Calculated properties

## Tl3InTe4 [I-42m], temperature: 600, bands: hse06, carriers: electrons, doping: 19
derived from AMSET without the carriers' screening of phonons (r²SCAN's bands fitted to HSE06's, with spin-orbit coupling), and from the phonons' Boltzmann equation (r²SCAN+rVV10) results
n-type zT_max at 600 K with κ_lat extrapolated from 300 K: 1.64

## 2H-MoTe2
derived from AMSET without the carriers' screening of phonons (r²SCAN's bands fitted to HSE06's, with spin-orbit coupling), and from the phonons' Boltzmann equation (r²SCAN+rVV10) results
n-type zT_max at 600 K with κ_lat extrapolated from 300 K: 0.61

## orthorhombic KNaAl2Bi2Sb6 [Pmn2_1, No. 31], temperature: 300
derived from AMSET without the carriers' screening of phonons (r²SCAN's bands fitted to HSE06's, with spin-orbit coupling), and from the phonons' Boltzmann equation (r²SCAN+rVV10) results
n-type zT_max at 600 K with κ_lat extrapolated from 300 K: 1.71

## trigonal CsNaSn2Sb2 [P3m1, No. 156], temperature: 300
derived from AMSET without the carriers' screening of phonons (r²SCAN's bands fitted to HSE06's, with spin-orbit coupling), and from the phonons' Boltzmann equation (r²SCAN+rVV10) results
n-type zT_max at 600 K with κ_lat extrapolated from 300 K: 1.97

## rhombohedral Ba2SrNi3O9 [R-3c, No. 167], temperature: 300
derived from AMSET without the carriers' screening of phonons (r²SCAN's bands fitted to HSE06's, with spin-orbit coupling), and from the phonons' Boltzmann equation (r²SCAN+U+rVV10) results
n-type zT_max at 600 K with κ_lat extrapolated from 300 K: 0.15

## monoclinic Ba4PdAs2 [Cc, No. 9]
derived from AMSET without the carriers' screening of phonons (r²SCAN's bands fitted to HSE06's, with spin-orbit coupling), and from the phonons' Boltzmann equation (r²SCAN+rVV10) results
n-type zT_max at 600 K with κ_lat extrapolated from 300 K: 0.53

## Cu2AuTaTe4 [P-42m], temperature: 300
derived from AMSET without the carriers' screening of phonons (r²SCAN's bands fitted to HSE06's, with spin-orbit coupling), and from the phonons' Boltzmann equation (r²SCAN) results
n-type zT_max at 600 K with κ_lat extrapolated from 300 K: 0.57

## orthorhombic HfSnSe3 [Pnma, No. 62], temperature: 300
derived from AMSET without the carriers' screening of phonons (r²SCAN's bands fitted to HSE06's, with spin-orbit coupling), and from the phonons' Boltzmann equation (r²SCAN+rVV10) results
n-type zT_max at 600 K with κ_lat extrapolated from 300 K: 0.6

## triclinic OsW2Te4 [P1, No. 1]
derived from AMSET without the carriers' screening of phonons (r²SCAN's bands fitted to HSE06's, with spin-orbit coupling), and from the phonons' Boltzmann equation (r²SCAN+rVV10) results
n-type zT_max at 600 K with κ_lat extrapolated from 300 K: 0.44

## trigonal Cd3Te2S [P3m1, No. 156]
derived from AMSET without the carriers' screening of phonons (r²SCAN's bands fitted to HSE06's, with spin-orbit coupling), and from the phonons' Boltzmann equation (r²SCAN+rVV10) results
n-type zT_max at 600 K with κ_lat extrapolated from 300 K: 0.16

## triclinic OsMo2Te4 [P-1, No. 2], temperature: 300
derived from AMSET without the carriers' screening of phonons (r²SCAN's bands fitted to HSE06's, with spin-orbit coupling), and from the phonons' Boltzmann equation (r²SCAN+rVV10) results
n-type zT_max at 600 K with κ_lat extrapolated from 300 K: 0.46

## monoclinic AuSbTe [C2/c, No. 15], temperature: 300
derived from AMSET without the carriers' screening of phonons (r²SCAN's bands fitted to HSE06's, with spin-orbit coupling), and from the phonons' Boltzmann equation (r²SCAN+rVV10) results
n-type zT_max at 600 K with κ_lat extrapolated from 300 K: 2.59

## rhombohedral Cu3Au3Ta2Te8 [R3m, No. 160], temperature: 300
derived from AMSET without the carriers' screening of phonons (r²SCAN's bands fitted to HSE06's, with spin-orbit coupling), and from the phonons' Boltzmann equation (r²SCAN) results
n-type zT_max at 600 K with κ_lat extrapolated from 300 K: 0.86

## orthorhombic GeAsTe [Pnna, No. 52], temperature: 300
derived from AMSET without the carriers' screening of phonons (r²SCAN's bands fitted to HSE06's, with spin-orbit coupling), and from the phonons' Boltzmann equation (r²SCAN+rVV10) results
n-type zT_max at 600 K with κ_lat extrapolated from 300 K: 0.45